{"compound": "gallium zinc oxide (amorphous, 5 Ga per 1 Zn)", "system": "O atom (bonded to 3 Ga; 3.04 Å from the defect) at an O vacancy (charge 0; the missing O was bonded to 3 Ga; nearest metals Ga at 1.5 Å, Ga at 1.8 Å, Ga at 2.4 Å, Zn at 3.2 Å and Ga at 3.5 Å)", "method": "LAK on r²SCAN geometries", "remark": "such values missed their lab check; a learned potential made the glass", "C_Q (e²qQ/h) of ¹⁷O [MHz]": 5.17}